DFT results

crystal	space group	system	functional	remark	result
amorphous gallium zinc oxide with an atomic Ga:Zn ratio of 5:1	-	Ga atom (bonded to 4 O; 3.17 Å from the defect) at an O vacancy holding one H (charge -1; as H on metal; the missing O was bonded to 3 Ga; nearest metals Ga at 1.9 Å, Ga at 2.0 Å, Ga at 2.5 Å, Ga at 2.9 Å and Zn at 3.0 Å)	r²SCAN	not checked against measurements; a learned potential made the glass; metals trap two of the electrons; includes a lasting rearrangement of the glass; without the cell's charged background, about 0.2 eV higher per unit of positive charge; with the core hole its sign may differ	initial-state Ga 1s binding-energy shift (relative to its element's mean in the defect-free film) -0.50 eV; initial-state Ga 1s binding-energy shift (relative to the same atom without the defect) -0.32 eV
wurtzite GaN	-	Be_i-P_N pair, charge +1, spin 1/2, about Cs symmetry, nucleus: Be with 2 N at 1.73 Å, 1 P at 2.09 Å and 5 Ga at 2.23 to 2.42 Å, part of the defect and with the most spin	HSE	this charge is never the stable one	isotropic ⁹Be hyperfine coupling a -74.6 MHz; axial ⁹Be hyperfine coupling b (A∥ = a + 2b) -4.63 MHz; quadrupole coupling eQVzz/h of ⁹Be 0.47 MHz; field-gradient asymmetry η 0.10; net spin on the atom (in its Voronoi cell) 0.351 electrons; net s spin on the atom (in its PAW sphere) 0.053 electrons
amorphous In-Ga-Zn oxide (In:Ga:Zn = 1:3:6)	-	O atom (bonded to 1 Ga and 2 Zn; 3.72 Å from the defect) at interstitial H (charge -1; as H on metal; nearest metals Ga at 1.6 Å, Ga at 2.0 Å, Ga at 2.9 Å, In at 3.0 Å and Zn at 3.3 Å)	r²SCAN	such values missed their lab check; a learned potential made the glass; usually not the lowest form at this charge	quadrupole coupling C_Q of ¹⁷O 5.46 MHz; field-gradient asymmetry η 0.65
formation of CH3C(CH3)OH* and H* from CH3CH(CH3)OH* on the Rh(111) slab with Cp preadsorbed at a surface density of 1.9 nm⁻²	-	1.57 nm² cell	harmonic transition-state theory on RPBE//rev-vdW-DF2	may be too fast, as any rise to the separated fragments isn't counted; the reactant is unbound in this method, so this means little	log10 of the forward rate constant in s⁻¹ (200 °C) 3.7; log10 of the forward rate constant in s⁻¹ (300 °C) 5.3; log10 of the forward rate constant in s⁻¹ (400 °C) 6.5
silicon-rich hydrogenated amorphous silicon nitride (SiN:H) with 13% H (modelled as Si52N56H16)	-	reaction Si-H + HBr → Si-Br + H2 of one molecule with one Si-H bond, lowest found in a search over such bonds	r2SCAN+rVV10	barely checked against measurements; the glass is a bond-switching model; probably about 0.2 eV too low, to judge by coupled cluster on molecules; the molecule may have easier ways to react	transition-state energy (relative to the free gas and the empty glass) -0.03 eV
step SiH3Cl* → SiH3* + Cl* on O-precovered CsCl-type RuSi(110) (Ru/Si termination, 13.4 O nm⁻²)	-	0.97 nm² cell	rev-vdW-DF2	this method missed its lab check on clean surfaces' barriers; the layer has a lower arrangement that the search missed; the barrier may be too high, as the path starts above the reactants' lowest state; the surface itself rearranges; counts from the reactant's rearranged layer; the top may be too high, as its layer is in a higher form than the reactant's; may include a further rebuilding of the surface; it binds differently on the clean surface	energy of the transition state less that on the clean surface, both relative to the gas 3.11 eV
tetragonal SrTiO3	I4/mcm, tetragonal	Hg_Ti, net spin 0 μB at charge 0 and 1 μB at charge -1, in a metastable form at charge 0	HSE	one charge is never the lowest (negative U); depends on the cell's size; may include a distortion of the host itself; such energies were too low in their lab check	vertical emission energy if radiative (electron capture at charge 0) 1.10 eV; vertical photoionization energy (hole release from charge 0) 2.25 eV
lone tantalum (Ta) atom on free-standing pristine monolayer 1H-WSe2, lattice stretched 4% in both in-plane directions	-	where it lands	r2SCAN+rVV10	this method missed its lab check	distance from the sheet's mid-plane 3.08 Å
reaction Pt(CH3)2(CO)2(g) + 1/3 H2(g) → Pt(s) + 1/3 C2H4(g) + 2 CO(g) + 4/3 CH4(g)	-	-	ωB97M-V with measured sublimation enthalpies	this method missed its lab check	reaction enthalpy at 298 K -1.10 eV
amorphous Ga-Zn oxide (Ga:Zn = 1:1)	-	Ga atom (bonded to 5 O at 1.88 to 2.18 Å), defect-free, quenched sample 3	LAK on r2SCAN geometries	such values missed their lab check; a learned potential made the glass	quadrupole coupling C_Q of ⁷¹Ga 31.2 MHz
V-doped 3C-SiC (F-43m, 7.6×10²⁰ cm⁻³, 1.56% of Si sites substituted)	-	periodic array of neutral dopants, at the undoped r2SCAN lattice, site symmetry -42m, no spin-orbit coupling	TASK on r2SCAN geometries	not checked against measurements; another form is close in energy, and other methods may prefer it	calculated mean energy of the second-lowest majority-spin V d level in the gap (above the valence band edge) 2.01 eV; calculated bottom of the second-lowest majority-spin V d level in the gap (above the valence band edge) 1.94 eV; calculated top of the second-lowest majority-spin V d level in the gap (above the valence band edge) 2.04 eV; filling of the second-lowest majority-spin V d level in the gap 0.0 %; share on V of the second-lowest majority-spin V d level in the gap 85 %
surface-hydroxylated m-HfO2(001) (7.6 OH_br/nm²)	-	surface O atom (bonded to 2 Hf, and to Hf of the adsorbate; 0.5 Å below the adsorbate-free surface's top heavy atom; one of 2 alike) beside the adsorbed product of the step O-H* + (O)2HfCl2* → (O)3HfCl* + HCl (earlier: HfCl4 binds at O-H and loses Cl as HCl, then the grafted group loses Cl as HCl to another O-H), coverage 0.95 per nm²	HSE06 ΔSCF on r2SCAN+rVV10 geometries	its lab check passed, but had no case like this; the product may have lower forms	core-level O 1s binding energy (from the vacuum level of the adsorbate-free surface, calibrated to one measured line) 535.32 eV; core-level O 1s binding-energy shift (relative to the substrate's own line) 0.01 eV
amorphous In-Zn oxide (In:Zn = 1:5)	-	O atom (of a hydroxyl; neighbours Zn at 1.99 Å (which has 4 O), Zn at 2.15 Å (4 O), Zn at 2.18 Å (5 O); H at 0.997 Å; 1.0 Å from the defect) at interstitial H (charge +1; as a hydroxyl; nearest metals Zn at 2.2 Å, Zn at 2.4 Å, Zn at 2.6 Å, Zn at 2.7 Å and In at 2.8 Å)	r²SCAN	such values missed their lab check; a learned potential made the glass	quadrupole coupling C_Q of ¹⁷O -3.68 MHz; field-gradient asymmetry η 0.31
MgAl2O4 (amorphous)	-	reaction Mg-O + HF → Mg-F + H-O of one molecule with one Mg-O bond, at one 2.09 Å bond picked as typical, with the attacked Mg bonded to 4 O, and the leaving O to 2 Al and 2 Mg at angles of 84°, 102° and 129° to the bond	PBE0-D3(BJ) on r2SCAN+rVV10 geometries	a learned potential made the glass	calculated gap of the cell at Γ (before the molecule comes) 6.06 eV
Bi adatom on Os(0001)	-	-	transition-state theory on RPBE with r2SCAN+rVV10's prefactor	the same calculation in r2SCAN+rVV10 missed its lab check on barriers; only a scale, as the barrier is under 3 kT	rate per path of hopping in the easiest direction (250 °C) 6e+10 s⁻¹; rate per path of hopping in the easiest direction (400 °C) 1.2e+11 s⁻¹
C on Si's site with added H near the interface of nitrided SiO2 on 4H-SiC(11-20)	-	2.3 Å into the 4H-SiC from interface 1	TASK	one site in one model; shallow levels aren't counted; the passivant doesn't stay bonded at the defect	stable charge with the Fermi level at the VBM of 4H-SiC 1 e; stable charge with the Fermi level at the CBM of 4H-SiC -1 e